## langbeinite-type Be3F12K2Mg2
r2SCAN shifted to the HSE06 gap results
long-wavelength index of refraction: 1.35
ion-clamped dielectric constant: 1.83
n(589 nm): 1.36
Abbe's number: 130
direct optical absorption onset E_onset at 1 μm⁻¹: 9.89 eV
calculated blueshift of the absorption onset from the bandgap: 0.42 eV

## strontium calcium zinc fluoride SrCaZnF6 in P-31c, trigonal
r2SCAN shifted to the HSE06 gap results
long-wavelength index of refraction: 1.43
ion-clamped dielectric constant: 2.03
n(589 nm): 1.43
optical birefringence (λ → ∞): 0.014
birefringence Δn at 589 nm: 0.015
Abbe's number: 100

## AsHS4Tl2 in P1, triclinic
r2SCAN+rVV10 shifted to the HSE06 gap results
long-wavelength index of refraction: 2.58
ion-clamped dielectric constant: 6.68
n(589 nm): 2.82
optical birefringence (λ → ∞): 0.130
birefringence Δn at 589 nm: 0.196
direct optical absorption onset E_onset at 1 μm⁻¹: 2.87 eV

## C14H16B2F4N4 in P21/c
r2SCAN+rVV10 shifted to the HSE06 gap results
long-wavelength index of refraction: 1.89
ion-clamped dielectric constant: 3.55
n(589 nm): 2.20
optical birefringence (λ → ∞): 0.608
birefringence Δn at 589 nm: 1.243
direct optical absorption onset E_onset at 1 μm⁻¹: 2.54 eV

## S4SbTl3 in P-1, triclinic
r2SCAN+rVV10 shifted to the HSE06 gap results
long-wavelength index of refraction: 2.75
ion-clamped dielectric constant: 7.56
n(589 nm): 3.10
optical birefringence (λ → ∞): 0.061
birefringence Δn at 589 nm: 0.151
direct optical absorption onset E_onset at 1 μm⁻¹: 2.28 eV

## CuGeO3 in P21/c, monoclinic
r2SCAN shifted to the HSE06 gap results
long-wavelength index of refraction: 2.02
ion-clamped dielectric constant: 4.07
n(589 nm): 2.08
optical birefringence (λ → ∞): 0.130
birefringence Δn at 589 nm: 0.157
Abbe's number: 20
experiment: CuGeO3 (Pmma): electronic permittivity = 3 (along y)

## potassium chromium titanium sulfide K2Cr2TiS6 in C2/m, monoclinic
r2SCAN shifted to the HSE06 gap results
long-wavelength index of refraction: 2.66
ion-clamped dielectric constant: 7.05
n(589 nm): 3.93
optical birefringence (λ → ∞): 0.484
birefringence Δn at 589 nm: 2.202
direct optical absorption onset E_onset at 1 μm⁻¹: 2.00 eV

## Li2CeCuCl8 in P-1
r2SCAN+rVV10 shifted to the HSE06 gap results
long-wavelength index of refraction: 1.97
ion-clamped dielectric constant: 3.86
n(589 nm): 2.12
optical birefringence (λ → ∞): 0.192
birefringence Δn at 589 nm: 0.273
direct optical absorption onset E_onset at 1 μm⁻¹: 2.55 eV

## lithium lanthanum yttrium telluride Li3LaY2Te6 in C2/m, monoclinic
r2SCAN+rVV10 shifted to the HSE06 gap results
long-wavelength index of refraction: 2.73
ion-clamped dielectric constant: 7.47
n(589 nm): 3.11
optical birefringence (λ → ∞): 0.101
birefringence Δn at 589 nm: 0.183
direct optical absorption onset E_onset at 1 μm⁻¹: 2.69 eV

## C15H13Cl2NOS in P-1
r2SCAN+rVV10 shifted to the HSE06 gap results
long-wavelength index of refraction: 2.03
ion-clamped dielectric constant: 4.13
n(589 nm): 2.44
optical birefringence (λ → ∞): 0.926
birefringence Δn at 589 nm: 1.746
direct optical absorption onset E_onset at 1 μm⁻¹: 2.42 eV

## O7P2Ti in P21, monoclinic
r2SCAN shifted to the HSE06 gap results
long-wavelength index of refraction: 1.76
ion-clamped dielectric constant: 3.09
n(589 nm): 1.80
optical birefringence (λ → ∞): 0.053
birefringence Δn at 589 nm: 0.059
Abbe's number: 26

## lead zinc fluoride PbZn2F6 in P-31m, trigonal
r2SCAN shifted to the HSE06 gap + SOC results
long-wavelength index of refraction: 1.63
ion-clamped dielectric constant: 2.65
n(589 nm): 1.65
optical birefringence (λ → ∞): 0.007
birefringence Δn at 589 nm: 0.008
Abbe's number: 39

## rubidium potassium bismuth oxide Rb3KBi2O5 in Cm, monoclinic
r2SCAN shifted to the HSE06 gap results
long-wavelength index of refraction: 1.82
ion-clamped dielectric constant: 3.32
n(589 nm): 1.88
optical birefringence (λ → ∞): 0.078
birefringence Δn at 589 nm: 0.091
Abbe's number: 20

## C15H7NO3 in P21, monoclinic
r2SCAN+rVV10 shifted to the HSE06 gap results
long-wavelength index of refraction: 2.12
ion-clamped dielectric constant: 4.49
n(589 nm): 3.08
optical birefringence (λ → ∞): 0.556
birefringence Δn at 589 nm: 2.206
direct optical absorption onset E_onset at 1 μm⁻¹: 2.12 eV

## F6GeZn2 in P-31m, trigonal
r2SCAN shifted to the HSE06 gap results
long-wavelength index of refraction: 1.66
ion-clamped dielectric constant: 2.77
n(589 nm): 1.69
optical birefringence (λ → ∞): 0.007
birefringence Δn at 589 nm: 0.005
Abbe's number: 34

## AsHLa2O in I-4m2, tetragonal
r2SCAN shifted to the HSE06 gap results
long-wavelength index of refraction: 3.07
ion-clamped dielectric constant: 9.45
n(589 nm): 3.40
optical birefringence (λ → ∞): 0.209
birefringence Δn at 589 nm: 0.034
direct optical absorption onset E_onset at 1 μm⁻¹: 0.74 eV